Calculated properties

With r2SCAN+D3(BJ), we obtain for trigonal In5SbTe9 in P31m, #157 an enthalpy of formation of -0.34 eV/atom.